Computed values

Task: estimate the DFT (LDA) result for the (001) face of Cu2ZrTe3 in C2/m (14.3 Å thick film) (remark: doubtful: it includes the strain energy of another functional's geometry).
Answer: specific surface energy 0.42 J/m2

Task: estimate the DFT-r2SCAN result for the (010) face of PdCu4 in C2/m (3.7 Å thick film).
Answer: specific surface energy 1.75 J/m2

Task: estimate the DFT (LDA) result for the (001) face of KNO2 in P21/c (16.8 Å thick film) (remark: doubtful: it includes the strain energy of another functional's geometry).
Answer: specific surface energy 0.18 J/m2

Task: estimate the PET-OMat-S (machine-learned potential) result for the (10-10) face of TaMo7 in R-3m (3.9 Å thick film).
Answer: specific surface energy 2.84 J/m2

Task: estimate the DFT-r2SCAN result for the (001) face of Au6Cu5 in Immm (11.8 Å thick film).
Answer: specific surface energy 1.18 J/m2

Q: What does HSEsol give for the (110) surface of PtGe2 in Pnnm (16.9 Å film) (remark: doubtful: it includes the strain energy of another functional's geometry)?
A: The specific surface energy is 1.04 J/m2.

Q: What does SevenNet-0 (machine-learned potential) give for the (10-11) face of beta-ThSi2 (10.7 Å thick film)?
A: The specific surface energy is 0.63 J/m2.

Q: What does HISS give for the (11-20) face of CsMnBiCl6 in P312 (13.7 Å thick film) (remark: doubtful: it includes the strain energy of another functional's geometry)?
A: The specific surface energy is 0.15 J/m2.

Q: What does DFT (LDA) give for the (010) surface of TaNbCo2 in P21/m (5.9 Å film) (remark: doubtful: it includes the strain energy of another functional's geometry)?
A: The specific surface energy is 2.95 J/m2.

Q: What does DFT-r2SCAN give for the (001) face of Mg8Rh2Au in C2/m (12.4 Å thick film)?
A: The specific surface energy is 1.19 J/m2.

Q: What does DFT-HSE06 give for the (001) face of Ta6Nb5 in C2/m (12.4 Å thick film) (remark: doubtful: it includes the strain energy of another functional's geometry)?
A: The specific surface energy is 2.84 J/m2.

Task: estimate the optB86b-vdW result for the (110) face of MgRuNiGa in F-43m (8.4 Å thick film) (remark: doubtful: it includes the strain energy of another functional's geometry).
Answer: specific surface energy 1.80 J/m2

Task: estimate the DFT-r2SCAN result for the (10-10) face of IrNi in R-3m (6.1 Å thick film).
Answer: specific surface energy 2.71 J/m2

Task: estimate the DFT-r2SCAN result for the (100) face of Ba2As in I4/mmm (4.9 Å thick film).
Answer: specific surface energy 0.24 J/m2

Task: estimate the PET-OMat-S (machine-learned potential) result for the (010) face of CoMnS3 in P21/m (8.2 Å thick film).
Answer: specific surface energy 0.66 J/m2

Q: What does SevenNet-l3i5 (machine-learned potential) give for the (11-20) face of Ba2PdSe in R-3m (4.6 Å thick film)?
A: The specific surface energy is 0.36 J/m2.

Task: estimate the MACE-MPA-0 (machine-learned potential) result for the (100) surface of CeTiGe in P4/nmm (10.0 Å film).
Answer: specific surface energy 1.32 J/m2

Q: What does DFT-HSE06 give for the (001) face of RbNaMgO2 in C2/c (9.3 Å thick film)?
A: The specific surface energy is 0.72 J/m2.

Q: What does DFT-HSE06 give for the (11-20) face of GdPtP in P-6m2 (4.1 Å thick film) (remark: doubtful: it includes the strain energy of another functional's geometry)?
A: The specific surface energy is 1.51 J/m2.

Task: estimate the DFT-r2SCAN result for the (100) surface of Ag2CuSnSe4 in I-42m (8.5 Å film).
Answer: specific surface energy 0.56 J/m2

Q: What does r2SCAN+D3(BJ)-ATM give for the (110) surface of RuPt in P4/nmm (7.6 Å film)?
A: The specific surface energy is 2.97 J/m2.

Q: What does DFT-r2SCAN give for the (10-10) face of YNb2B6 in P6/mmm (14.1 Å thick film)?
A: The specific surface energy is 3.68 J/m2.

Q: What does DFT-HSE06 give for the (11-20) face of IrRhCoCu in P3m1 (5.3 Å thick film) (remark: doubtful: it includes the strain energy of another functional's geometry)?
A: The specific surface energy is 2.20 J/m2.

Task: estimate the DFT-r2SCAN result for the (10-10) face of BaSrTe2 in R-3m (8.3 Å thick film).
Answer: specific surface energy 0.74 J/m2

Task: estimate the DFT-r2SCAN result for the (100) surface of InAlSe2 in P-1 (9.9 Å film) (remark: doubtful: it includes the strain energy of another functional's geometry).
Answer: specific surface energy 0.48 J/m2

Task: estimate the DFT-HSE06 result for the (101) face of Ba2La4As3N2 in I4/mmm (9.5 Å thick film) (remark: doubtful: it includes the strain energy of another functional's geometry).
Answer: specific surface energy 0.66 J/m2

Q: What does DFT-PBEsol give for the (10-10) face of Y4AuCu2Zn in R-3m (4.3 Å thick film)?
A: The specific surface energy is 1.27 J/m2.

Q: What does DFT-HSE06 give for the (010) surface of Au3Sn2Sb in C2/c (8.5 Å film) (remark: doubtful: it includes the strain energy of another functional's geometry)?
A: The specific surface energy is 0.63 J/m2.

Q: What does DFT-PBEsol give for the (11-20) face of MgYPd4Sn2 in R-3m (4.6 Å thick film)?
A: The specific surface energy is 1.03 J/m2.

Q: What does DFT (LDA) give for the (110) face of InAlS2 in C2/m (5.1 Å thick film)?
A: The specific surface energy is 0.34 J/m2.

Q: What does DFT-HSE06 give for the (100) face of Au3In5Sn in Imm2 (9.2 Å thick film) (remark: doubtful: it includes the strain energy of another functional's geometry)?
A: The specific surface energy is 0.62 J/m2.

Task: estimate the DFT-PBEsol result for the (110) face of TaPt4 in I4/m (13.3 Å thick film).
Answer: specific surface energy 2.43 J/m2